{"compound": "Al₄TiO₈", "space_group": "C2/m", "system": "Pt-on-Al substitution", "method": "r2SCAN, against HSE06's band edges", "defect's donor level, below the conduction-band bottom [eV]": 1.02, "defect's deepest level, from the nearer band edge [eV]": 1.02}